ordered Ta1.5Nb0.5CAs (space group P3m1, #156) by DFT-r2SCAN -> volume-specific absorption cross-section σ_abs/V of a small sphere in H₂O (400–700 nm) 14 μm²/μm³, volume-specific absorption cross-section σ_abs/V of a small sphere in H₂O (700–1350 nm) 4.8 μm²/μm³
Sc6AsSe2S3 (space group C2/m) by DFT-r2SCAN -> elastic stiffness C46 26.0 GPa